Calculated properties

crystal & space group & case & method & ΔE vs. the undeformed cell [meV per atom] & σ_uniaxial (tensile > 0) [GPa] \\
\hline
ScInAlN3 & P3m1 & +3% uniaxial strain along [0001], other dimensions held & PET-OMat-S (machine-learned potential) & 12.20 & 11.64 \\